DFT results

Heusler TiCo2Sn [Fm-3m], (110) surface, 6.4 Å film by DFT (r2SCAN) (remark: doubtful) -> electronic density of states near the Fermi level (within about 0.2 eV) 0.558 states/eV per atom, DOS spin polarization near E_F -5.14 %, max. atomic spin moment m_s 1.180 μB
RhGe [Pnma] by DFT (PBEsol) -> electronic density of states near the Fermi level (within about 0.2 eV) 0.434 states/eV per atom
IrAl3 [Pm-3m], (111) surface, 6.7 Å film by DFT (r2SCAN) (remark: doubtful: the k-mesh, or the interpolation on it, may be too coarse) -> electronic density of states near the Fermi level (within about 0.2 eV) 0.398 states/eV per atom
strontium cobalt arsenide SrCo₂As₂ [I4/mmm], (101) slab, 3.8 Å film by AM05 -> electronic density of states near the Fermi level (within about 0.2 eV) 0.943 states/eV per atom, DOS spin polarization near E_F -59.67 %, max. atomic spin moment m_s 0.837 μB